DFT results

According to DFT (r2SCAN), an O atom (bonded to 1 In and 2 Ga; 2.43 Å from the defect) at an O vacancy (charge +2; the missing O was bonded to 3 Ga; nearest metals Ga at 1.7 Å, Ga at 2.1 Å, Ga at 2.2 Å, Ga at 2.5 Å and Ga at 3.3 Å) in a-InGaO (In:Ga = 1:5) (remark: not checked against measurements; a learned potential made the glass; without the cell's charged background, about 0.2 eV higher per unit of positive charge; with the core hole its sign may differ) has an initial-state chemical shift of the O 1s binding energy from its mean in the defect-free film of -0.31 eV and a change in the atom's initial-state O 1s binding energy on introducing the defect of -0.20 eV.
According to DFT (r2SCAN), an O atom (bonded to 3 Ga and 1 Zn; to 2 Ga and 1 Zn without the defect; 3.85 Å from the defect) at interstitial H (charge -1; as H on metal; nearest metals Ga at 1.5 Å, Zn at 2.4 Å, Ga at 2.5 Å, Ga at 2.9 Å and Ga at 3.3 Å) in a-GaZnO (Ga:Zn = 2:1) (remark: not checked against measurements; a learned potential made the glass; usually not the lowest form at this charge; without the cell's charged background, about 0.2 eV higher per unit of positive charge; with the core hole its sign may differ) has an initial-state chemical shift of the O 1s binding energy from its mean in the defect-free film of 0.19 eV and a change in the atom's initial-state O 1s binding energy on introducing the defect of 0.03 eV.
According to DFT (r2SCAN), an O atom (bonded to 2 In and 2 Ga; 3.81 Å from the defect) at an O vacancy with two H 3.5 and 4.1 Å away (charge 0; as two H on metals; the missing O was bonded to 1 In and 2 Ga; the metals nearest to the vacant site are Ga at 2.0 Å, In at 2.0 Å, Ga at 2.3 Å, In at 3.0 Å and In at 3.5 Å) in a-InGaO (In:Ga = 1:2) (remark: not checked against measurements; a learned potential made the glass; with the core hole its sign may differ) has an initial-state chemical shift of the O 1s binding energy from its mean in the defect-free film of -0.11 eV and a change in the atom's initial-state O 1s binding energy on introducing the defect of -0.07 eV.
At the DFT (r2SCAN) level, an O atom (bonded to 1 In, 1 Ga and 2 Zn; to 1 Ga and 2 Zn without the defect; 2.96 Å from the defect) at an O vacancy with one H 2.2 Å away (charge -1; as H on metal; the missing O was bonded to 1 In and 3 Zn; the metals nearest to the vacant site are Zn at 1.5 Å, In at 1.9 Å, Zn at 2.4 Å, Zn at 2.5 Å and Zn at 3.7 Å) in amorphous In-Ga-Zn oxide (In:Ga:Zn = 2:1:2) (remark: not checked against measurements; a learned potential made the glass; metals trap two of the electrons, and in HSE06 such forms are almost never as stable as charge +1; without the cell's charged background, about 0.2 eV higher per unit of positive charge; with the core hole its sign may differ) shows an initial-state chemical shift of the O 1s binding energy from its mean in the defect-free film of 0.43 eV and a change in the atom's initial-state O 1s binding energy on introducing the defect of 0.07 eV.